DFT results

Crystal & System & Theory & Remark & Result \\
\hline
β-Si3N4(0001) with 6.0 OH and 6.0 NH per nm², carrying the product of O-H* + MoO2(acac)2 → O-MoO2(acac)* + Hacac & reaction MoO2(acac)* + H2 → MoHO2* + Hacac, surface cell area 1.50 nm² & r²SCAN+rVV10 & not checked against measurements; the slab has a lower form & activation barrier (from the adsorbed state) 1.27 eV; transition-state energy (relative to the separated reactants) 1.23 eV; reaction energy (from the separated reactants to the adsorbed products) 0.93 eV; reaction energy (from the separated reactants to the separated products) 1.88 eV; desorption energy of the gaseous product 0.95 eV \\
reaction RuCp2* → Ru(cyclo[CCHCHCHCH])(Cp)* + H* on Ru(0001) precovered with 3.8 NH per nm² & supercell area of 1.59 nm² & rev-vdW-DF2 & - & C-H distance in the transition state (breaking bond) 1.52 Å; magnitude of the transition state's imaginary frequency (rigid slab) 797 cm-1; net Bader charge on the adsorbate in the transition state -0.22 e; zero-point correction to the forward barrier -0.22 eV \\
interstitial F in a stack of amorphous SiO2 between TiN(001) electrodes with 1.7 more O per nm² & 2.0 Å from the electrode's outer plane at interface 1, 8.6×10¹³ per cm² & r2SCAN & one site in one model & number of Bader electrons that the electrode gains from the defect -0.72; length of the F atom's shortest bond, to Si 1.74 Å; Bader charge of the F atom -0.84 e \\
MoO2Cl2 adsorbed on the clean In0.5Ga0.5As(110) surface & molecularly adsorbed at 0.69 per nm² & r²SCAN+rVV10 & the alloy is an ordered stand-in & net Bader charge on the adsorbate -0.53 e; vacuum level shift on adsorption 0.32 eV \\